Calculated properties

Q: What does r²SCAN give for neutral arsenic on the aluminum site in InAlAsSb [Pmn2_1] (32-atom supercell)?
A: The mean outward shift of the defect site's first shell of neighbours is 0.122 Å and the largest shift of a host atom is 0.143 Å.

Task: estimate the r²SCAN result for a neutral potassium vacancy in K2BaTa3O9 [P-3m1] (30-atom supercell).
Answer: mean outward shift of the defect site's first shell of neighbours 0.012 Å and largest shift of a host atom 0.085 Å